Simulation summary

3C-silicon carbide (F-43m, No. 216), Fe<sub>Si</sub>, charge state q = 0; PBEsol (partly with r2SCAN force constants) + T-matrix and Boltzmann transport (remark: the same calculation in r2SCAN missed its lab check; may not be converged in the phonon mesh; from a small supercell, whose images affect the defect strongly); defect concentration at which κ<sub>latt</sub>(300 K) is 10% below its defect-free value 7e+18 cm^-3; defect concentration at which κ<sub>latt</sub>(300 K) is 50% below its defect-free value 1.4e+20 cm^-3